Calculated properties

tetragonal magnesium palladium antimonide MgPd₆Sb [#123] by DFT-r2SCAN → CIELAB lightness L* 83, redness (a*) 0.00, CIE 1976 b* coordinate 4, metric chroma C*ab 4
monoclinic Sb₃Te₂S₂ [#12] by r²SCAN+rVV10 → CIELAB lightness L* 79, redness (a*) 5, CIE 1976 b* coordinate -4, metric chroma C*ab 7
Mg2Pd6P [Immm] by DFT-r2SCAN → CIELAB lightness L* 76, redness (a*) 5, CIE 1976 b* coordinate 3, metric chroma C*ab 6
hexagonal calcium iron germanide CaFe₃Ge₂ [#194] by DFT-r2SCAN → CIELAB lightness L* 76, redness (a*) 3, CIE 1976 b* coordinate 8, metric chroma C*ab 9